Computed values

## amorphous InGaZnO4, O atom (bonded to 1 In and 2 Ga; 2.70 Å from the defect) at an O vacancy holding two H (charge 0; as two H on metals; the missing O was bonded to 1 In, 1 Ga and 1 Zn; nearest metals Ga at 1.9 Å, Zn at 2.3 Å, In at 2.5 Å, Ga at 2.8 Å and Ga at 3.1 Å)
DFT (r2SCAN) results
remark: such values missed their lab check; a learned potential made the glass; includes a lasting rearrangement of the glass
quadrupole coupling C_Q of ¹⁷O: 5.15 MHz
field-gradient asymmetry η: 0.09